Calculated properties

## amorphous In-Ga-Zn oxide (In:Ga:Zn = 1:2:1), O atom (neighbours Ga at 1.91 Å (which has 4 O), Ga at 1.95 Å (4 O), In at 2.23 Å (5 O), In at 2.30 Å (4 O); 2.88 Å from the defect) at an O vacancy (charge +1; the missing O was bonded to 3 In and 1 Ga; nearest metals In at 2.4 Å, In at 2.4 Å, In at 2.6 Å, Ga at 2.9 Å and Zn at 3.1 Å)
r²SCAN results
remark: a learned potential made the glass; it may ionize in a larger cell; this form is never the stable one in HSE06
net s spin on the atom (in its PAW sphere): 0.014 electrons
net p spin on the atom (in its PAW sphere): 0.059 electrons

## amorphous InGaZnO4 of low density (5.24 g/cm³), Ga atom (neighbours O at 1.82, 1.83, 1.85 and 1.89 Å; nearest metal Zn at 3.13 Å; 4.71 Å from the defect) at an O vacancy (charge +1; the missing O was bonded to 2 Ga and 1 Zn; nearest metals Ga at 1.8 Å, Zn at 2.1 Å, Ga at 2.7 Å, Zn at 3.1 Å and Zn at 3.6 Å)
r²SCAN results
remark: a learned potential made the glass; this form is never the stable one in HSE06
net s spin on the atom (in its PAW sphere): 0.003 electrons
net p spin on the atom (in its PAW sphere): 0.003 electrons
net d spin on the atom (in its PAW sphere): 0.001 electrons

## amorphous In2O3 (a-In2O3), O atom (neighbours In at 2.10 Å (which has 4 O), In at 2.14 Å (6 O), In at 2.17 Å (5 O), In at 2.52 Å (6 O); 2.51 Å from the defect) at an O vacancy holding one H (charge 0; as H on metal; the missing O was bonded to 3 In; nearest metals In at 1.6 Å, In at 2.1 Å, In at 2.4 Å, In at 3.1 Å and In at 3.8 Å)
HSE06 on r2SCAN geometries results
remark: a learned potential made the glass; this form is never the stable one in HSE06
net s spin on the atom (in its PAW sphere): 0.008 electrons
net p spin on the atom (in its PAW sphere): 0.055 electrons

## amorphous In-Ga-Zn oxide (In:Ga:Zn = 1:1:4), O atom (neighbours Ga at 1.84 Å (which has 4 O), Zn at 1.93 Å (4 O), In at 2.14 Å (5 O); H at 2.13 Å; 2.13 Å from the defect) at an O vacancy holding two H (charge +1; as two H on metals; the missing O was bonded to 2 In and 2 Zn; nearest metals Zn at 2.0 Å, In at 2.0 Å, Zn at 2.2 Å, In at 2.9 Å and Ga at 3.0 Å)
HSE06 on r2SCAN geometries results
remark: a learned potential made the glass; the structure isn't a minimum in HSE06; this form is never the stable one in HSE06
net s spin on the atom (in its PAW sphere): 0.005 electrons
net p spin on the atom (in its PAW sphere): 0.105 electrons

## amorphous phase of In-Ga-Zn-O with 2:1:2 cation stoichiometry, O atom (neighbours Zn at 1.90 Å (which has 3 O), In at 2.07 Å (5 O), In at 2.07 Å (4 O); 3.07 Å from the defect) at an O vacancy (charge +1; the missing O was bonded to 1 In and 3 Zn; nearest metals Zn at 1.6 Å, Zn at 1.9 Å, In at 2.5 Å, Zn at 3.2 Å and Zn at 3.5 Å)
HSE06 on r2SCAN geometries results
remark: a learned potential made the glass; this form is never the stable one in HSE06
net s spin on the atom (in its PAW sphere): 0.003 electrons
net p spin on the atom (in its PAW sphere): 0.030 electrons

## amorphous phase of In-Ga-Zn-O with 1:3:6 cation stoichiometry, In atom (neighbours O at 2.17, 2.17, 2.19, 2.21, 2.21 and 2.25 Å; nearest metal Zn at 2.96 Å; 7.25 Å from the defect) at an O vacancy (charge +1; the missing O was bonded to 2 Ga and 1 Zn; nearest metals Ga at 1.8 Å, Zn at 2.2 Å, Ga at 2.3 Å, Zn at 3.1 Å and Ga at 3.1 Å)
HSE06 on r2SCAN geometries results
remark: a learned potential made the glass; it may ionize in a larger cell; this form is never the stable one in HSE06
net s spin on the atom (in its PAW sphere): 0.001 electrons
net p spin on the atom (in its PAW sphere): 0.000 electrons
net d spin on the atom (in its PAW sphere): 0.000 electrons

## a-Ga-Zn-O (cation ratio Ga:Zn = 1:1), Zn atom (neighbours O at 1.91, 1.99 and 2.06 Å; nearest metal Zn at 2.87 Å; 1.91 Å from the defect) at an O vacancy (charge +1; the missing O was bonded to 4 Zn; nearest metals Zn at 1.9 Å, Zn at 1.9 Å, Zn at 2.1 Å, Zn at 2.8 Å and Ga at 3.3 Å)
LAK on r2SCAN geometries results
remark: a learned potential made the glass; this form is never the stable one in HSE06
net s spin on the atom (in its PAW sphere): 0.041 electrons
net p spin on the atom (in its PAW sphere): 0.032 electrons
net d spin on the atom (in its PAW sphere): 0.012 electrons

## a-In-Ga-O (cation ratio In:Ga = 1:1), Ga atom (neighbours O at 1.82, 1.86, 1.92 and 1.93 Å; nearest metal Ga at 2.93 Å; 1.76 Å from the defect) at an O vacancy (charge +1; the missing O was bonded to 3 Ga; nearest metals Ga at 1.8 Å, Ga at 2.0 Å, Ga at 2.5 Å, In at 3.4 Å and Ga at 3.9 Å)
LAK on r2SCAN geometries results
remark: a learned potential made the glass; it may ionize in a larger cell; this form is never the stable one in HSE06
net s spin on the atom (in its PAW sphere): 0.003 electrons
net p spin on the atom (in its PAW sphere): 0.002 electrons
net d spin on the atom (in its PAW sphere): 0.004 electrons

## amorphous Ga2O3, Ga atom (neighbours O at 1.83 and 1.91 Å; H at 1.56 Å; nearest metal Ga at 2.70 Å; 1.12 Å from the defect) at an O vacancy holding one H (charge 0; as H on metal; the missing O was bonded to 3 Ga; nearest metals Ga at 1.1 Å, Ga at 1.8 Å, Ga at 3.0 Å, Ga at 3.5 Å and Ga at 3.7 Å)
LAK on r2SCAN geometries results
remark: a learned potential made the glass; this form is never the stable one in HSE06
net s spin on the atom (in its PAW sphere): 0.005 electrons
net p spin on the atom (in its PAW sphere): 0.104 electrons
net d spin on the atom (in its PAW sphere): 0.020 electrons

## amorphous In-Zn oxide (In:Zn = 1:1), Zn atom (neighbours O at 1.86, 1.93 and 2.12 Å; nearest metal In at 2.89 Å; 1.92 Å from the defect) at an O vacancy (charge +1; the missing O was bonded to 2 In and 2 Zn; nearest metals Zn at 1.9 Å, In at 2.0 Å, In at 2.1 Å, Zn at 2.3 Å and Zn at 3.1 Å)
HSE06 on r2SCAN geometries results
remark: a learned potential made the glass; it may ionize in a larger cell; this form is never the stable one in HSE06
net s spin on the atom (in its PAW sphere): 0.027 electrons
net p spin on the atom (in its PAW sphere): 0.034 electrons
net d spin on the atom (in its PAW sphere): 0.011 electrons

## amorphous Ga-Zn oxide (Ga:Zn = 5:1), Ga atom (neighbours O at 1.89, 1.89 and 1.91 Å; H at 1.84 Å; nearest metal Ga at 2.63 Å; 1.7 Å from the defect) at an O vacancy holding one H (charge 0; as H on metal; the missing O was bonded to 3 Ga; nearest metals Ga at 1.7 Å, Ga at 1.9 Å, Ga at 2.1 Å, Ga at 3.4 Å and Ga at 3.5 Å)
LAK on r2SCAN geometries results
remark: a learned potential made the glass; it may ionize in a larger cell; this form is never the stable one in HSE06
net s spin on the atom (in its PAW sphere): 0.041 electrons
net p spin on the atom (in its PAW sphere): 0.041 electrons
net d spin on the atom (in its PAW sphere): 0.010 electrons

## amorphous In-Zn oxide (In:Zn = 2:1), In atom (neighbours O at 2.05, 2.13, 2.13, 2.13 and 2.20 Å; nearest metal In at 3.24 Å; 4.84 Å from the defect) at an O vacancy (charge +1; the missing O was bonded to 3 In and 1 Zn; nearest metals In at 1.8 Å, In at 2.2 Å, Zn at 2.2 Å, In at 2.8 Å and In at 3.6 Å)
r²SCAN results
remark: a learned potential made the glass; it may ionize in a larger cell; this form is never the stable one in HSE06
net s spin on the atom (in its PAW sphere): 0.003 electrons
net p spin on the atom (in its PAW sphere): 0.002 electrons
net d spin on the atom (in its PAW sphere): 0.001 electrons